At the r2SCAN level, the point defect P_O (next to 3 Cd and 3 Mg) in trigonal Mg2CdO3 (space group P-3m1, #164) (1 in 12) (remark: doubtful) shows a theoretical largest energy gap near the Fermi level of 1.112 eV.